Simulation summary

formula & symmetry & system & functional & highest zone-center phonon frequency of the computed cell [cm⁻¹] & E(ε) − E(0) [meV/atom] & mean in-plane stress (negative in compression) [GPa] \\
\hline
tetragonal Rb$_2$VF$_4$ & I4/mmm, No. 139 & biaxial ε$_∥$ = -0.5%, (001) plane & MACE-MPA-0+D3(BJ) (machine-learned potential) & 482.9 & 0.320 & -0.586 \\